Calculated properties

Calculations on ReMoSe4 (space group P-6m2) with PBE+D3(BJ) (remark: without LO-TO splitting) yield a highest phonon wavenumber at q = 0 (without LO–TO splitting) of 337 cm⁻¹. With DFT (PBE), we obtain for Bi2RuFeO6 (space group R3) (-1% biaxial strain in the (0001) plane) (remark: doubtful: the average over energy may be far from the value at the Fermi level itself, and can even change the other way) a density of states within about 0.2 eV of the Fermi energy of 0.632 states/eV per atom.